{"formula": "FeBaN3", "sg": "P-1, No. 2", "case": "neutral vacancy on the nitrogen sublattice (site 1 of 3), supercell of 30 atoms", "xc": "optB88-vdW", "remark": "doubtful: the average over energy may be far from the value at the Fermi level itself, and can even change the other way", "N(E) within ~0.4 eV of EF [states/eV per atom]": 0.298, "electron spin polarization in an energy window around EF [%]": -17.54}
{"formula": "Au2Nb3", "sg": "I4/mmm, No. 139", "xc": "r2SCAN+rVV10", "N(E) within ~0.4 eV of EF [states/eV per atom]": 0.611}
{"formula": "FeCr3Mo2", "sg": "R-3m, No. 166", "xc": "HSE06", "N(E) within ~0.4 eV of EF [states/eV per atom]": 0.753}
{"formula": "In2B4SbAs5", "sg": "Cm, No. 8", "xc": "HSE06", "calculated band-gap energy [eV]": 0.00}
{"formula": "Li4Ba2SrCaP4", "sg": "C2/m", "xc": "SevenNet-0 (machine-learned potential)", "aggregate shear-wave velocity VS [km/s]": 2.432, "θD^el [K]": 284.1}
{"formula": "InZnZr4", "sg": "C2/m, No. 12", "case": "(110) surface, 14.5-Å-thick slab", "xc": "HSE06", "calculated band-gap energy [eV]": 0.00}
{"formula": "Y3N2", "sg": "R-3m, No. 166", "case": "(11-20) surface, 5.2-Å-thick slab", "xc": "PBEsol", "N(E) within ~0.2 eV of EF [states/eV per atom]": 0.881}
{"formula": "Ni3Ti-type Pt3Ti", "case": "silicon at the platinum position (site 2 of 2), 1-in-24 replacement", "xc": "LAK", "N(E) within ~0.4 eV of EF [states/eV per atom]": 0.539}